Q: What does r²SCAN+rVV10 give for monoclinic Bi2Cu2O5 (space group #15)?
A: The D_calc is 8.63 g cm⁻³, the formation energy with respect to competing phases is 41 meV atom⁻¹ and the cohesive energy is 4.15 eV/atom.

Q: What does r²SCAN+rVV10 give for monoclinic Tl4SnS3 (space group #9)?
A: The net magnetic moment μ is 0.00 μ_B/atom.

Q: What does r²SCAN give for rhombohedral Y6B (space group #148)?
A: The formation energy is -0.02 eV/atom.

Q: What does r²SCAN give for monoclinic MgCrS2 (space group #15)?
A: The D_calc is 3.37 g cm⁻³, the formation energy with respect to competing phases is 74 meV atom⁻¹ and the cohesive energy is 3.99 eV/atom.

Task: estimate the r²SCAN result for triclinic Mg4TiN4 (space group #2) (remark: the crystal is unstable).
Answer: −ΔE_rxn for O2 uptake 9.02 eV per molecule

Task: estimate the r²SCAN result for Nb5N6 (space group P63/mcm).
Answer: D_calc 7.45 g cm⁻³, formation energy with respect to competing phases -33 meV atom⁻¹, cohesive energy 6.82 eV/atom and DOS at E_F 0.41 per eV per atom

Task: estimate the r²SCAN result for tetragonal Ti2ReIr (space group #123).
Answer: net magnetic moment μ 0.00 μ_B/atom

Task: estimate the r²SCAN+rVV10 result for monoclinic Cs5Ag5ZnAs4 (space group #10).
Answer: V/N 34.6 Å³ per atom

Task: estimate the r²SCAN result for the (110) surface of tetragonal Co5Ga8 (space group #123).
Answer: E_surf 1.31 J m⁻²

Task: estimate the r²SCAN result for cubic BN2 (space group #205).
Answer: D_calc 3.66 g cm⁻³, formation energy with respect to competing phases 1467 meV atom⁻¹, cohesive energy 4.71 eV/atom and DOS at E_F 0.23 per eV per atom

Q: What does r²SCAN+rVV10 give for the (11-22) surface of hexagonal Ga2Sb2S (space group #187) (remark: perhaps lowered by a distortion)?
A: The E_surf is 0.26 J m⁻².

Task: estimate the r²SCAN result for orthorhombic Ti4In3B2 (space group #65).
Answer: D_calc 6.57 g cm⁻³, formation energy with respect to competing phases 76 meV atom⁻¹, cohesive energy 4.74 eV/atom and DOS at E_F 0.49 per eV per atom